Computed values

- CoTa in Cmcm, orthorhombic: BEEF-vdW formation energy -0.2 eV/atom
- Y2Pt2Zn in Immm: PBEsol density of states within about 0.2 eV of the Fermi level 0.651 states/eV per atom, shear modulus (Hill average) 40.57 GPa, Young's modulus (Hill average) 109.5 GPa, Drude plasma energy (mean over directions) 4.170 eV, resistivity times mean free path, ρλ (mean over directions) 14.76 10⁻¹⁶ Ω m², Poisson's ratio (Hill average) 0.350
- AgSnGaF6 in P312, -2% biaxial strain in the (11-20) plane: r2SCAN calculated smallest direct gap 3.050 eV
- BaMnSnSb in Cmcm: r2SCAN lattice constant a 5.016 Å, lattice constant b 18.68 Å, lattice constant c 5.156 Å, density 5.951 g/cm³, mean distance to the nearest neighbour 2.987 Å, mean distance from Ba to its 17 nearest neighbours 3.900 Å
- Ir3Si in I4/mcm, tetragonal: LDA (remark: doubtful: it includes the strain energy of another functional's geometry) formation energy -0.4 eV/atom; vs measured: formation enthalpy -36.7 kcal/mol (298 K)
- Mo2AlRbO8 in P-3m1, trigonal: PBEsol static dielectric constant 7
- Al2InP2N in Imm2, orthorhombic: PET-OMat-S+D3(BJ) (machine-learned potential) shear modulus (Hill average) 49.02 GPa, Young's modulus (Hill average) 126.0 GPa, Poisson's ratio (Hill average) 0.285, Vickers hardness (empirical estimate) 7.401 GPa, longitudinal speed of sound in a polycrystal 6.612 km/s, transverse speed of sound in a polycrystal 3.623 km/s
- Zn2CdAs2 in R-3m, rhombohedral: r2SCAN+rVV10+SOC calculated band gap 0.0 eV
- Rh2ZrSr in P4/mmm, tetragonal: PET-OMat-S (machine-learned potential) volume 21 Å³/atom
- Hg4CdSe5 in I-4m2, tetragonal: PBE0+SOC calculated band gap 0.5 eV
- Rb2PdSe2 in Immm: r2SCAN mean electronic relative permittivity 5.668, long-wavelength refractive index (mean over directions) 2.381
- Cd7MgSSe7 in P3m1, trigonal, -1.5% isotropic strain within the (0001) plane: PET-OMAD-S+D3(BJ) (machine-learned potential) lowest optical phonon at the zone centre (negative if imaginary) 14.39 cm⁻¹
- AlInB2SbP3 in Pmm2, orthorhombic: r2SCAN mean distance from Sb to its 2 nearest neighbours 2.382 Å
- SiSbTe3 in P2_1/m, monoclinic: HSE12+SOC (remark: doubtful) density of states within about 0.2 eV of the Fermi level 0.355 states/eV per atom
- RhSc4Mg3 in P4/mmm, tetragonal: BEEF-vdW volume 22 Å³/atom
- Sr2As2O2Te3 in C2/m: SevenNet-l3i5 (machine-learned potential) formation energy -1.3 eV/atom
- Ba2MnZn2As2O2 in I4/mmm, +1% biaxial strain in the (001) plane, other dimensions held: PBEsol density of states within about 0.2 eV of the Fermi level 0.312 states/eV per atom, spin polarisation near the Fermi level -71.50 %, largest spin moment on one atom 3.946 μB, energy relative to the unstrained cell 1.122 meV/atom, mean in-plane stress, positive in tension 1.328 GPa
- Ga2TeS4 in C2/m, monoclinic: HSE06+D3(BJ) mean electron effective mass 0.37 m_e
- Ni2TiHfGe4 in P4mm, tetragonal: PET-OMat-S (machine-learned potential) bulk modulus 121 GPa
- Ga3PAsSb in C222: PBEsol volume 24 Å³/atom
- Al3V2Nb in C2/m, monoclinic: PET-OMat-S (machine-learned potential) transverse speed of sound in a polycrystal 3.314 km/s, elastic Debye temperature 446.5 K
- Zn2Sn2Bi3As in C2: LDA volume 30 Å³/atom
- Gd3Te2Se in P-3m1: PBEsol (remark: not the ground state; without LO-TO splitting) highest zone-center phonon frequency 182 cm-1
- LiS in P-1, triclinic, fixed LiSe cell: HSE06 calculated band gap 3.0 eV